Calculated properties

compound & symmetry & functional & mixing energy relative to Hg2SeTe and Hg2STe in the I-42d structure [meV atom⁻¹] \\
\hline
Hg4SeSTe2 & C2 & MACE-MPA-0 (machine-learned potential) & -0.631 \\